DFT results

formula, space group, system, functional, remark, result
intergranular silicon diffusion along the Σ3(112)[1-10] symmetrical tilt boundary in fcc copper, -, -, r2SCAN meta-GGA, this method missed its lab check, "Q along [1-10] (formation + migration) 1.28 eV; Q along [11-1] (formation + migration) 1.57 eV; activation energy difference relative to bulk diffusion, along the easiest direction -0.54 eV; effective boundary activation energy with segregation, Qgb + E_seg, minus the bulk activation energy (lowest-Q direction) -0.69 eV"
reaction [CH3][N]1[Si]2[N]([CH3])[C]12[CH3]* → cyclo[C(CH3)N(CH3)SiN(CH3)]* on Ni/Si-terminated NiSi(010) (axes b < a < c), -, -, rev-vdW-DF2, not checked against measurements, "surface reaction energy ΔE, each adsorbate in its own cell 0.00 eV"
4-layer stack of H-MoTe2 in AbA CaC AbA BcB stacking, -, "anion positions in capital letters, lowest atomic plane first", optB86b-vdW, not checked against measurements; sensitive to the choice of valence shells, interlayer binding energy Eb per interface 24.87 meV/Å^2
4H-silicon carbide, "P63mc, no. 186", "Ti-As pair (Ti_Si–As_Si), 4H polytype, charge 0, spin 1/2, on the hexagonal site of Si and the quasi-cubic site of Si, about Cs symmetry, nucleus: Ti with 4 C at 2.01 to 2.13 Å, part of the defect and with the most spin", HSE06 hybrid DFT, "transition-metal guests' couplings missed their lab check; the orbital term is left out, and may be large", A_dip(⁴⁷Ti) (A∥ = A_iso + 2A_dip) 12.6 MHz
wet-chemical scission of the organosilicate low-k model compound Si(CH3)2(OH)–OSi(OH)3 at its Si–O bond by F⁻ plus NH4⁺ in aqueous medium, -, "reactants plus 3 explicit H2O, preformed etchant complex conc. 1 M, associative mechanism", ωB97M-V/C-PCM//B3LYP-D4, this method missed its lab check, Gibbs free energy barrier at 25 °C (largest rise from the reactants or any preceding minimum) 67.0 kJ/mol; log10 of the pseudo-first-order Eyring rate constant per bond in s⁻¹ at 25 °C and 1 mol/L preassociated etchant 1.1
amorphous In-Zn mixed oxide with a molar In-to-Zn ratio of 1:1, -, "H atom (neighbours In at 1.93 Å (which has 5 O), In at 1.96 Å (5 O); nearest O at 2.72 and 2.72 Å) at an O vacancy holding one H (charge +1; as H on metal; the missing O was bonded to 3 In; nearest metals In at 1.9 Å, In at 2.3 Å, In at 2.6 Å, Zn at 3.3 Å and Zn at 3.3 Å)", LAK on r2SCAN geometries, "such values missed their lab check, which had only other elements; a learned potential made the glass; includes a lasting rearrangement of the glass", ²H quadrupole coupling constant C_Q 0.062 MHz; quadrupolar asymmetry parameter ηQ 0.06
monoclinic (P21/c) Hf0.5Zr0.5O2 with Tb on 6.25% of the cation sites and compensating vacancies on 1.56% of the O sites, -, "stress-free, one quasi-random Hf15Zr15Tb2O63 cell", DFT (PBEsol), not checked against measurements, ε∞ (mean) 5.04
bare (10-10) face of AlN, -, "surface Al atom (bonded to H and 3 N; 0.1 Å above the adsorbate-free surface's top heavy atom) beside reacted GeH4 (split into GeH3 (on N) and H (on Al)), surface coverage 1.08 nm⁻²", r2SCAN ΔSCF on r2SCAN+rVV10 geometries, "its lab check passed, but had no case like this; other products may be lower", Al 2p3/2 CLS relative to the substrate component 0.41 eV; initial-state component of the Al 2p3/2 binding energy shift with respect to the substrate line 0.23 eV; final-state component of the Al 2p3/2 CLS (referenced to the substrate line) 0.18 eV
wurtzite GaN, P63mc, "B on Ga's site next to Cd on Ga's site, in its lowest form at each charge", DD-r2SCAN, not checked against measurements, "(0/-) charge transition level above the VBM 0.89 eV; shift per unit pressure of the (0/-1) defect level measured from the valence band edge, ET − EV -3 meV/GPa; pressure coefficient of EC − ε(0/-1) 41 meV/GPa"
SiCl(CH3)3* → SiCl(CH3)2* + CH3* on Ni(111), -, -, harmonic transition-state theory on rev-vdW-DF2, "this method missed its lab check on barriers; a lower path, on which other bonds change too, may exist", "log10 of the forward rate constant in s⁻¹ at 200 °C -3.0; log10 of the forward rate constant in s⁻¹ at 300 °C -0.5; log10 of the forward rate constant in s⁻¹ at 400 °C 1.2; common logarithm of the rate constant of the back reaction in s⁻¹ per site, at 300 °C and unit coverages -4.9; base-10 logarithm of the reactive sticking coefficient at 300 °C -11.8"
"Si(111), with one OH on each top Si atom", -, "ordered monolayer of the aminosilane C10H17NSi (O-H* + R-SiMe2(NMe2) → O-SiMe2R* + HNMe2, R = phenyl), 2.23 molecules per nm², 2 per cell", r2SCAN+rVV10 on rev-vdW-DF2 geometries, this kind of calculation missed its lab check; such changes were mostly too negative, "work function change upon coating (vacuum level shift, no band bending) -0.31 eV"
amorphous In-Ga-Zn-O (In:Ga:Zn = 1:2:1), -, "O atom (bonded to 3 Ga; 2.74 Å from the defect) at an O vacancy with one H 3.9 Å away (charge -1; as H on metal; the missing O was bonded to 2 Ga and 1 Zn; the metals nearest to the vacant site are Ga at 1.3 Å, Ga at 2.1 Å, In at 2.1 Å, Ga at 3.3 Å and Ga at 3.4 Å)", r2SCAN meta-GGA, "not checked against measurements; a learned potential made the glass; metals trap two of the electrons, and in HSE06 such forms are almost never as stable as charge +1; without the cell's charged background, about 0.2 eV higher per unit of positive charge; with the core hole its sign may differ", initial-state O 1s binding energy relative to the average for oxygen in the defect-free film -0.07 eV; initial-state O 1s core-level shift (CLS) from the same atom's binding energy in the pristine structure -0.31 eV
"hydroxylated monoclinic ZrO2(-111), with 4.5 bridging OH per nm²", -, "O atom (bonded to H and P; donating an H bond to O; one of 2 alike) of intact adsorbed BuPO3H2, coverage 0.75 per nm²", r2SCAN+rVV10, "at best metastable, as a reacted form is lower", bonded O–H distance 1.04 Å; bonded O–P distance 1.56 Å; H···O hydrogen-bond length (as donor) 1.51 Å; height z (z = 0 at the top heavy atom of the adsorbate-free surface) 2.0 Å
amorphous HfO2 between TiN(001) electrodes, -, Ti atom (bonded to 6 N at 2.08 to 2.22 Å; bonded to the added N; in the electrode's outer plane) at interstitial N (2.2 Å into the amorphous HfO2 from the electrode's outer plane) in a stack, LAK ΔSCF on r2SCAN geometries, "atoms' shifts narrowly missed their lab check; one small model of the interface; the stack has a lower, rebuilt form; includes a wider rearrangement of the stack", "Ti 2p3/2 core-electron binding energy (CEBE) from the Fermi level, with one-line calibration to experiment 455.40 eV; ΔBE of Ti 2p (reference: mean line inside the electrode, defect absent) 0.35 eV"
zinc-blende gallium(III) arsenide, "F-43m, no. 216", "Li-C pair (Li_i–C_As), q = 0, C3v", PBEsol at r2SCAN's lattice, -, Li-C bond distance at the defect in the 64-site cell with one k-point 2.249 Å; average distance between the defect C and its 4 neighbouring Ga atoms in a supercell of 64 lattice sites sampled at a single k-point 2.087 Å
ZnTe (F-43m) with a substitutional bromine concentration of 1.1×10²¹ cm⁻³ (6.25% of the tellurium sublattice), -, "periodically repeated neutral impurity, at the pure host's r2SCAN+rVV10 lattice constants, SOC not included", r2SCAN meta-GGA, not checked against measurements, calculated host Eg without dopants 1.860 eV